We ran DFT-HSE06 on Zr2N (space group P-3m1) and found that its frequency of the lowest Γ-point optical mode (negative values denote imaginary frequencies) is 158.7 cm-1.